With GGA-PBEsol, we obtain for CoIr3Sb4Te4 (R3) (+2.4% biaxial strain in the (0001) plane, other dimensions held) an E_strained − E_unstrained of 21.88 meV atom⁻¹ and an average in-plane stress (tensile positive) of 6.430 GPa. With r2SCAN+rVV10, we obtain for monoclinic CoAsO4 (C2/m, No. 12) (-1.2% biaxial strain in the (100) plane) an E_strained − E_unstrained of 5.148 meV atom⁻¹ and an average in-plane stress (tensile positive) of -6.857 GPa. Calculations on tetragonal magnesium germanium phosphide (I-42d, No. 122) (+2.4% uniaxial strain along [001]) with GGA-PBEsol yield an E_strained − E_unstrained of 1.506 meV atom⁻¹ and an axial stress under uniaxial loading (tensile positive) of 0.956 GPa. Calculations on La2Zn2PSbO2 (P4mm) (+3% uniaxial strain along [100], other dimensions held) with r2SCAN+SOC yield an E_strained − E_unstrained of 8.524 meV atom⁻¹ and an axial stress under uniaxial loading (tensile positive) of 4.435 GPa.